First-principles data

| formula | symmetry | system | theory | remark | result |
|---|---|---|---|---|---|
| cubic Cd1 Cs1 F6 Rb1 Zn1 | F-43m | - | MS2 | - | volume 16.0 Å³/atom |
| tetragonal Ag1 Cd1 Sn1 | I4mm | - | DFT-HSE06 | - | lowest optical phonon at the zone centre (negative if imaginary) 25.15 cm⁻¹ |
| cubic Li1 Pd1 Si1 Y1 | F-43m | - | WC | - | hole mass (harmonic mean over directions) 0.273 m_e |
| tetragonal F2 Fe2 O1 Pb2 S2 | I4/mmm | ε_biax = -1% in the (001) plane | DFT-HSE06 | - | largest spin moment on one atom 3.467 μB; energy relative to the unstrained cell 1.982 meV/atom; mean in-plane stress, positive in tension -1.912 GPa |
| cubic Cl6 Fr2 K1 Y1 | Fm-3m | - | DFT-r2SCAN | - | formation energy -2.48 eV/atom |
| monoclinic K1 La1 O4 Rb1 Y1 | P2/m | - | DFT-HSE06 | - | formation energy -2.73 eV/atom |
| tetragonal Ag1 Pd1 Y2 | P4/mmm | ε_biax = -1% in the (110) plane | r2SCAN+SOC | - | calculated band gap 0.00 eV |
| rhombohedral Ge1 Pb2 Sn1 | R-3m | - | DFT (LDA) | - | lowest optical phonon at the zone centre (negative if imaginary) 23.50 cm⁻¹ |
| CaPbTeBr2 | P2/m | - | rVV10 | - | mean electron effective mass 0.32 m_e |
| HfTi2N2 | Immm | - | DFT-HSE06 | - | formation energy -1.62 eV/atom |
| orthorhombic Cu3 Ni1 | Pmmm | - | MACE-MPA-0 (machine-learned potential) | - | formation energy 0.01 eV/atom |
| Ni2CuSn | P63/mmc | - | PET-OMat-S (machine-learned potential) | without LO-TO splitting | highest zone-center phonon frequency 245 cm-1 |
| tetragonal H2 K1 Pd1 Rb1 | I4mm | - | DFT-HSE06 | - | calculated band gap 1.67 eV |
| monoclinic Ge3 Si1 Ti1 V1 | C2 | - | DFT-HSE06 | - | density of states within about 0.2 eV of the Fermi level 0.275 states/eV per atom |
| cubic Al1 Sc3 | Pm-3m | - | TPSS | - | formation energy -0.25 eV/atom |
| monoclinic La1 Nb1 S4 | P2/c | - | DFT-HSE06 | - | volume 23.4 Å³/atom |